ZnIn2SeS3 (Cm) / GGA-PBEsol (remark: doubtful) / one-third of the trace of the high-frequency dielectric tensor: 6.835 / n∞ (orientational average): 2.614
Cs₂PbBrI₃ (Immm), +1.6% (001) biaxial strain, out-of-plane dimension fixed / r²SCAN / one-third of the trace of the high-frequency dielectric tensor: 3.622 / n∞ (orientational average): 1.903
cubic perovskite BTO / GGA-PBEsol / one-third of the trace of the high-frequency dielectric tensor: 6.727 / n∞ (orientational average): 2.594 / optical anisotropy Δn (ne − no): 0.000 [experiment: refractive index = 2.42 (cubic, mean index); BaTiO3 (P4mm): electronic permittivity = 5.76 (square of refractive index), size of the birefringence = 0.097 (single crystal, at 450 nm)]
cadmium zinc sulfide (CdZn₃S₄) (Amm2) / r²SCAN / one-third of the trace of the high-frequency dielectric tensor: 5.473 / n∞ (orientational average): 2.339
LiNbO3-type ZnSnO3 (R3c), +3% biaxial strain in the (11-20) plane, other dimensions held / GGA-PBEsol (remark: doubtful) / one-third of the trace of the high-frequency dielectric tensor: 5.358 / n∞ (orientational average): 2.315
barium indium oxide (BaIn₂O₄) (I4₁/amd), lattice fixed to that of BaAu₂O₄ / EV93 / one-third of the trace of the high-frequency dielectric tensor: 4.025 / n∞ (orientational average): 2.006 / optical anisotropy Δn (ne − no): 0.045
Cd₄SnGeO₈ (C2/m) / r²SCAN+D3(BJ) (remark: doubtful) / one-third of the trace of the high-frequency dielectric tensor: 4.495 / n∞ (orientational average): 2.120
K4Br3Cl (Imm2) / r²SCAN / one-third of the trace of the high-frequency dielectric tensor: 2.075 / n∞ (orientational average): 1.440
LiGaI4 (I-4) / GGA-PBEsol (remark: doubtful: it relaxed to a cell whose proportions differ from the given one's by over 8%) / one-third of the trace of the high-frequency dielectric tensor: 3.991 / n∞ (orientational average): 1.998 / optical anisotropy Δn (ne − no): 0.058
indium gallium aluminum antimonide (InGaAl₃Sb₅) (Imm2) / GGA-PBEsol (remark: doubtful) / one-third of the trace of the high-frequency dielectric tensor: 14.17 / n∞ (orientational average): 3.764
cesium rubidium lead bromide (CsRbPb₂Br₆) (Pmn2₁) / GGA-PBEsol / one-third of the trace of the high-frequency dielectric tensor: 4.118 / n∞ (orientational average): 2.029
Zn₄S₂SeTe (Pm), +1.6% [100] uniaxial strain / r²SCAN+D3(BJ) / one-third of the trace of the high-frequency dielectric tensor: 6.270 / n∞ (orientational average): 2.504
ScSb₂SeS₃Br (Cm) / GGA-PBEsol / one-third of the trace of the high-frequency dielectric tensor: 10.76 / n∞ (orientational average): 3.281
silica (P6₃22), strained +3.38% in shear between [112̄0] and [11̄00] / r²SCAN (remark: doubtful: the cells may differ in a second way, such as a distortion that only some of them made, so their differences needn't come from the stated change) / one-third of the trace of the high-frequency dielectric tensor: 2.097 [experiment: unstrained SiO2 (amorphous): electronic permittivity = 2.25]
YInSc₂Al₂N₆ (Cm), strained +4.5% in shear between [001] and [010] / r²SCAN+D3(BJ) / one-third of the trace of the high-frequency dielectric tensor: 7.564 / n∞ (orientational average): 2.750
potassium barium phosphide (KBaP) (F4̄3m) / GGA-PBEsol (remark: doubtful) / one-third of the trace of the high-frequency dielectric tensor: 6.186 / n∞ (orientational average): 2.487